DFT results

reaction CH3C(CH3)CHC(CH3)CH3* → Hdmpd* + H* on Ru(10-11), Hdmpd: 2,4-dimethyl-1,3-pentadiene; harmonic transition-state theory on rev-vdW-DF2 (remark: this method missed its lab check on barriers); log10 k_f(200 °C) in s⁻¹: 12.2; log10 k_f(300 °C) in s⁻¹: 12.5; log10 k_f(400 °C) in s⁻¹: 12.7; lg(k_rev/s⁻¹) at 300 °C, site-normalised, unit coverages: 5.0
a-SiO2 (4.1 OH/nm²), RuO4 adsorbed on a full inhibitor layer of trimethoxy(propyl)silane (bound by Si(nPr)(OMe)3 + H* → SiC5H13O2* + CH4O; 2.8 per nm²), less one molecule per cell,, 1.45 nm² cell, gas at 10 Pa; transition-state theory on rev-vdW-DF2//r²SCAN+rVV10 (remark: not checked against measurements; one patch of a glass that a learned potential made; the slab has a lower form; with estimated vibrations); log10 of the equilibrium fractional coverage of the molecular (non-dissociated) precursor state at 250 °C, ignoring its reactions: -7.0
TiP-type HfAs, r2SCAN structure; PBEsol + Boltzmann transport with a constant mean free path (remark: the same calculation in r2SCAN missed its lab check); 295 K ordinary Hall coeff. (low field, B along a, − for electrons, + for holes): -12.8 ×10⁻¹⁰ m³/C; ordinary Hall resistivity per unit field ρ_H/B at 295 K for weak B along c (negative for electron-like conduction): -9.82 ×10⁻¹⁰ m³/C; ordinary ⟨R_H⟩ (295 K, B → 0, orientation average): -11.8 ×10⁻¹⁰ m³/C
low-density a-InGaZnO4 model with ρ = 5.24 g·cm⁻³, O atom (bonded to 1 In and 2 Zn; to 1 In, 2 Ga and 1 Zn without the defect; 2.81 Å from the defect) at an O vacancy (charge 0; the missing O was bonded to 2 In and 2 Zn; nearest metals In at 2.1 Å, In at 2.1 Å, Zn at 2.5 Å, Zn at 2.6 Å and Ga at 3.7 Å); r²SCAN (remark: not checked against measurements; a learned potential made the glass; includes a lasting rearrangement of the glass; with the core hole its sign may differ); initial-state O 1s binding energy relative to the average for oxygen in the defect-free film: -0.27 eV; O 1s BE shift (initial state only, same atom, defective minus pristine): -0.24 eV
the gas-phase ion-pair formation e⁻ + nHexNH2 → CH3CH2CH2CH2CH2CHNH2⁺ + H⁻ + e⁻, parent molecule: hexylamine; PBE0-D3(BJ)//ωB97X-D3(BJ) (remark: not checked against measurements); reaction threshold energy from thermochemistry at 0 K: 8.64 eV
monoclinic (P21/c) ZrO2 with C on 6.25% of the cation sites, stress-free, one quasi-random Zr30C2O64 cell; PBEsol; ε_r^S (static, mean): 19.3; smallest principal component of the clamped static dielectric tensor: 16.9; intermediate principal value of the clamped static dielectric tensor: 20.2; highest principal static relative permittivity at constant strain: 20.9
oxygen vacancy in amorphous In–Ga–Zn–O (In:Ga:Zn = 1:3:6), mean over 4 sites with 2 Ga + 1 Zn around the O site; HSE06 (remark: a learned potential made the glass; not checked against measurements; the RPA puts such levels lower in energy; some of its traps are shallow in r2SCAN, and may ionise in a larger cell); (0/+2) transition level below the conduction band: 0.26 eV; depth of the ε(+2/0) transition level below the CBM, after any downhill hop at each charge: 0.17 eV; E_CBM − E(+2/0) with both charge states at the same site: 0.33 eV
gas-phase dissociative electron attachment e⁻ + IrCp(CO)(py) → Ir(CO)(py) + Cp⁻, py: pyridine; B2GP-PLYP-D3(BJ)//ωB97X-D3(BJ) (remark: not checked against measurements); reaction threshold energy from thermochemistry at 0 K: 1.46 eV